DFT results

## BiInGeO$_5$ (C2/c)
r²SCAN results
per-atom electron population of the occupied Bi(6s) states: 1.8
centroid of the occupied Bi 6s PDOS (E$_{VBM}$ = 0): -8.05 eV
per-atom electron population of the occupied Bi(6p) states: 1.3
centroid of the occupied Bi 6p PDOS (E$_{VBM}$ = 0): -3.17 eV
per-atom electron population of the occupied In(5s) states: 0.5
centroid of the occupied In 5s PDOS (E$_{VBM}$ = 0): -4.91 eV

## C13H10IN3O7 (P-1)
r²SCAN+rVV10 results
per-atom electron population of the occupied N(2p) states: 2.5
centroid of the occupied N 2p PDOS (E$_{VBM}$ = 0): -8.01 eV
per-atom electron population of the occupied I(5p) states: 4.9
centroid of the occupied I 5p PDOS (E$_{VBM}$ = 0): -1.16 eV

## CsZnGaAs$_2$ (C2/m)
r²SCAN+rVV10 results
per-atom electron population of the occupied Cs(5p) states: 5.9
centroid of the occupied Cs 5p PDOS (E$_{VBM}$ = 0): -9.43 eV
per-atom electron population of the occupied Zn(3d) states: 10
centroid of the occupied Zn 3d PDOS (E$_{VBM}$ = 0): -7.31 eV
per-atom electron population of the occupied Ga(4s) states: 1.1
centroid of the occupied Ga 4s PDOS (E$_{VBM}$ = 0): -7.13 eV

## Hf$_2$ZnGe$_2$ (C2/m)
r²SCAN results
per-atom electron population of the occupied Hf(5d) states: 3.3
centroid of the occupied Hf 5d PDOS (E$_F$ = 0): -2.76 eV
per-atom electron population of the occupied Zn(3d) states: 9.9
centroid of the occupied Zn 3d PDOS (E$_F$ = 0): -8.39 eV
per-atom electron population of the occupied Ge(4s) states: 1.3
centroid of the occupied Ge 4s PDOS (E$_F$ = 0): -9.90 eV